* InGa2AlAs4 (space group C2/m), neutral Cu interstitial, 32-atom cell, from the pure elements: WC (remark: doubtful: it includes the strain energy of another functional's geometry) formation energy E_f 0.15 eV
* monoclinic Mg₃YCu₈ (space group Cm, #8), point defect V_Cu× (site 2 of 4), 36-atom cell, μ_i = μ_i(pure element): PET-OMAD-S (machine-learned potential) formation energy E_f 1.21 eV
* shandite-type Co₃Sn₂Se₂, point defect Co_Se×, 28-atom cell, μ_i = μ_i(pure element): r2SCAN+rVV10 (remark: doubtful: it includes the strain energy of another functional's geometry) formation energy E_f 2.73 eV
* rhombohedral Co₄NiCu (space group R3, #146), point defect V_Cu×, 24-atom cell, μ_i = μ_i(pure element): r2SCAN formation energy E_f 1.36 eV
* tetragonal La₃PdIn₁₁ (space group P4/mmm, #123), point defect V_In× (site 3 of 4), 30-atom cell, μ_i = μ_i(pure element): PET-OMAD-S (machine-learned potential) formation energy E_f 0.90 eV
* rhombohedral Zr₂IrCo (space group R-3m, #166), point defect V_Ir×, 32-atom cell, μ_i = μ_i(pure element): vdW-DF-cx (remark: doubtful: it includes the strain energy of another functional's geometry) formation energy E_f 2.58 eV
* hexagonal NbFeB₄ (space group P6/mmm, #191), point defect V_Fe×, 24-atom cell, μ_i = μ_i(pure element): LDA (remark: doubtful: it includes the strain energy of another functional's geometry) formation energy E_f 0.48 eV
* rhombohedral Mn₃GaVSe₈ (space group R3m, #160), point defect Ga_Mn×, 26-atom cell, μ_i = μ_i(pure element): PET-OMat-S (machine-learned potential) formation energy E_f 0.45 eV